Q: What does HSE give for tetragonal YSi2 ((110) in-plane biaxial strain of +3%, no out-of-plane cell relaxation)?
A: The softest optical mode frequency at q = 0 (negative if unstable) is 86.29 cm^-1.

Q: What does r²SCAN+D3(BJ) give for rhombohedral In4Te2SeS in R3m?
A: The hole conductivity effective mass (directional harmonic mean) is 0.187 m₀.